ZnSc2InN [P4/mmm] by PBEsol => energy of formation -0.81 eV per atom